Simulation summary

Formula, Symmetry, System, Method, Remark, Result
BN, F-43m, "vacancy of N next to interstitial H, charge +1, spin 1/2, about C3v symmetry, nucleus: B with 4 N at 1.56 Å, 3.12 Å from the atom with the most spin, mean of 3 alike", hybrid DFT (HSE06), in a test radical the isotropic part was over 25% off the all-electron value, a_iso(¹¹B) 5.66 MHz; axial part b of the boron-11 hyperfine tensor (where A∥ = a + 2b) 0.69 MHz
"distorted, bare (100) slab of cubic TaN", -, "surface Ta atom (bonded to 5 N, and to C of the adsorbate; 0.5 Å below the adsorbate-free surface's top heavy atom; one of 2 alike) beside intact adsorbed Ru(EtCp)2, coverage 0.65 × 10¹⁴ cm⁻²", r2SCAN on r2SCAN+rVV10 geometries, "the thin slab distorts; the surface is metastable, as it has a lower form; a lower magnetic state wasn't used; partly dissociated, with a bond stretched by over 18%; a bond of the surface opens", "Q_Bader of Ta (ground state) 2.00 e; final-state Bader charge of Ta, including the core-hole charge 1.46 e"
a-InGaZnO4 model prepared by cooling at 270 K/ps, -, "Ga atom (bonded to 4 O; 3.14 Å from the defect) at an O vacancy with one H 2.3 Å away (charge -1; as H on metal; the missing O was bonded to 2 In and 2 Zn; the metals nearest to the vacant site are Zn at 1.6 Å, In at 1.8 Å, Zn at 1.9 Å, In at 2.3 Å and Ga at 3.4 Å)", DFT (r2SCAN), "such values missed their lab check; a learned potential made the glass; it may ionize in a larger cell; metals trap two of the electrons, and in HSE06 such forms are almost never as stable as charge +1", ⁷¹Ga quadrupole coupling constant (C_Q) 20.2 MHz; EFG tensor asymmetry 0.74
the reaction AlH(CH3)2Cl* → AlH(CH3)2* + Cl* on Al/Cu-terminated η2-CuAl(001) (axes b < c < a), -, -, harmonic transition-state theory on r2SCAN+rVV10//rev-vdW-DF2, the same calculation in rev-vdW-DF2 missed its lab check on barriers, log10(kf/s⁻¹) at 200 °C 9.7; log10(kf/s⁻¹) at 300 °C 10.0; log10(kf/s⁻¹) at 400 °C 10.2; log10 of the reverse reaction rate per site in s⁻¹ at unit coverages and 300 °C 9.2
gaseous Fe(dmbd)(CO)3, -, "name: tricarbonyl(2,3-dimethylbutadiene)iron", G0W0@ωB97X-D3(BJ)//ωB97X-D3(BJ), not checked against measurements, "binding energy of the occupied level numbered 13 from the HOMO, degenerate sets counted once 14.9 eV; binding energy of the occupied level numbered 14 from the HOMO, degenerate sets counted once 15.3 eV; binding energy of the occupied level numbered 15 from the HOMO, degenerate sets counted once 15.6 eV; binding energy of the occupied level numbered 16 from the HOMO, degenerate sets counted once 15.7 eV; binding energy of the occupied level numbered 17 from the HOMO, degenerate sets counted once 15.8 eV; binding energy of the occupied level numbered 18 from the HOMO, degenerate sets counted once 16.3 eV"
cubic Y2O3, Ia-3, "Se on O's site, with the pure elements as reservoirs", hybrid DFT (HSE06), not checked against measurements, defect formation energy at the valence band maximum (q = +4) -1.39 eV
amorphous 1:1:2 indium-gallium-zinc oxide, -, "Zn atom (neighbours O at 1.86, 1.86 and 1.87 Å; nearest metal Zn at 2.93 Å; 2.38 Å from the defect) at an O vacancy (charge +2; the missing O was bonded to 1 Ga and 2 Zn; nearest metals Zn at 2.4 Å, Zn at 2.5 Å, Ga at 3.0 Å, Zn at 3.1 Å and Ga at 3.3 Å)", LAK on r2SCAN geometries, such values missed their lab check; a learned potential made the glass, zinc-67 quadrupolar coupling C_Q 62.3 MHz; EFG tensor asymmetry 0.05
amorphous Ga-Zn oxide (Ga:Zn = 5:1), -, "O atom (bonded to 2 Ga; to 3 Ga without the defect; 2.70 Å from the defect) at an O vacancy (charge 0; the missing O was bonded to 3 Ga; nearest metals Ga at 1.5 Å, Ga at 1.8 Å, Ga at 2.4 Å, Zn at 3.2 Å and Ga at 3.5 Å)", DFT (r2SCAN), such values missed their lab check; a learned potential made the glass, NQCC C_Q for ¹⁷O 5.80 MHz; EFG tensor asymmetry 0.73
AuAl2, Fm-3m, "Mn migration by the vacancy mechanism, on Al's site, paired with a vacancy of Al", DFT (r2SCAN), not checked against measurements; activation energies built on it missed their lab check, "Em (3D) 1.10 eV; E_saddle,max (solute hops) − E_min (solute–vacancy pair) 1.10 eV"
hydroxyl-terminated α-Al2O3(0001) at a bridging OH coverage of 15.3 nm⁻², -, "C atom (in a molecule with no bond to the surface; bonded to 2 H, O and C) of intact adsorbed BuOH, coverage 0.73 × 10¹⁴ cm⁻²", r2SCAN+rVV10, -, shortest C–H bond length 1.09 angstrom; longest C–H bond length 1.10 angstrom; bond distance R(C–O) 1.42 angstrom; r(C-C) 1.52 angstrom; vertical position with respect to the top non-H surface atom prior to adsorption 3.5 angstrom
RuTi, #221, "lithium diffusing by the vacancy mechanism, replacing titanium, with a titanium-site vacancy as its partner", DFT (r2SCAN), not checked against measurements; may not be converged with the cell's size, binding energy of the solute–vacancy pair (positive values mean binding) -0.36 eV
amorphous 1:3:2 indium-gallium-zinc oxide, -, "O atom (neighbours Ga at 1.88 Å (which has 4 O), Zn at 1.97 Å (4 O), In at 2.22 Å (6 O), Ga at 2.26 Å (5 O); 3.1 Å from the defect) at an O vacancy holding two H (charge 0; as two H on metals; the missing O was bonded to 2 Ga and 2 Zn; nearest metals Zn at 1.9 Å, Ga at 2.0 Å, Ga at 2.1 Å, Zn at 2.4 Å and Zn at 3.4 Å)", HSE06 on r2SCAN geometries, such values missed their lab check; a learned potential made the glass, NQCC C_Q for ¹⁷O -3.42 MHz; EFG tensor asymmetry 0.60
intermediate in the insertion reaction WF6 + SiHCl → W(SiHClF)F5 in the gas phase, -, "singlet, not on the pathway, new bonds present alongside those to be cleaved", PW6B95-D3(BJ)//ωB97X-D3(BJ), not checked against measurements, relative enthalpy at 298 K (vs. separated reactants) -55.7 kJ/mol
the reaction HCHO* → HCO* + H* on Rh(111) precovered with 2.5 Me-amd per nm², -, "1.57 nm² cell, Me-amd: N,N'-dimethylacetamidinate", rev-vdW-DF2, not checked against measurements, reaction energy with each species adsorbed separately -0.55 eV
gaseous Ta(NEtMe)2, -, name: bis(ethylmethylamido)tantalum, G0W0@ωB97X-D3(BJ)//ωB97X-D3(BJ), not checked against measurements, "binding energy of the occupied level numbered 19 from the HOMO, degenerate sets counted once 24.0 eV; binding energy of the occupied level numbered 20 from the HOMO, degenerate sets counted once 27.3 eV"
zirconium silicate, #141, "Ir_{Si} defect, chemical potentials referenced to the elemental phases", hybrid DFT (HSE06), a hybrid suits this metal reservoir poorly; not checked against measurements, defect formation energy at the valence band maximum (q = -1) 13.69 eV; defect formation energy at the valence band maximum (q = -2) 18.52 eV; defect formation energy at the valence band maximum (q = -3) 23.58 eV; defect formation energy at the valence band maximum (q = -4) 28.94 eV